First-principles data

Formula	Symmetry	Case	Method	Remark	Result
orthorhombic Mo2C	Pbcn, orthorhombic	interstitial Ga atom	optB86b-vdW on r²SCAN geometries	not checked against measurements	E_sol(Ga) vs. bulk Ga 4.44 eV
Ga2O3 glass	-	one triplet O2 molecule, deepest energy well in a single cell, centered 2.08 Å from the closest atom of the undisturbed matrix, with a closest O–O contact of 2.57 Å	PBE0-D3(BJ) on r²SCAN+rVV10 geometries	not checked against measurements; a learned potential made the glass; the search can miss sites where the gas takes an electron or reacts	insertion energy (from the gas phase, negative when bound) 0.79 eV
TiSi	Pnma	Ar trapped at a vacancy of Si, Ar next to 5 Ti and 2 Si, including the vacancy's formation, Ar taken from Ar gas, removed Si referred to the pure element	PBEsol on rescaled r²SCAN geometries	not checked against measurements	solution energy without ZPE correction 7.03 eV; ZPE-corrected solution energy (ZPE from r2SCAN) 7.07 eV
NiSi	Pnma	Sb on Si's site, rich limits set by the pure elements or spontaneous vacancies, ignoring other compounds	optB86b-vdW on r²SCAN geometries	not checked against measurements	heat of solution of bulk antimony at the Ni-rich limit 0.60 eV; heat of solution of bulk antimony at the Si-rich limit 1.59 eV
hexagonal TiB2	P6/mmm, hexagonal	substitutional Li impurity at the Ti site, element-rich limits at μi = μi(pure element) or where a vacancy formation energy reaches zero, other compounds neglected	r2SCAN	not checked against measurements; may not be converged with the cell's size	heat of solution of bulk lithium at the Ti-rich limit 3.07 eV; heat of solution of bulk lithium at the B-rich limit -0.30 eV
hexagonal Pd2Si	P-62m, hexagonal	substitutional Ta impurity at the Pd site, most stable of the symmetry-inequivalent sites	RPBE on r²SCAN geometries	not checked against measurements	solution energy of Ta relative to bulk Ta and bulk Pd 1.10 eV
cubic TiN	Fm-3m, cubic	substitutional Hf impurity at the Ti site, element-rich limits at μi = μi(pure element) or where a vacancy formation energy reaches zero, other compounds neglected	RPBE on r²SCAN geometries	not checked against measurements	heat of solution of bulk hafnium at the Ti-rich limit -0.64 eV; heat of solution of bulk hafnium at the N-rich limit -2.40 eV
interstitially incorporated Y in amorphous Zr2Al2O7	-	q = +3, midgap Fermi level, mean over the most stable site in each supercell	HSE06 on r²SCAN geometries	not checked against measurements; a learned potential made the glass	insertion energy relative to an isolated Y atom -9.16 eV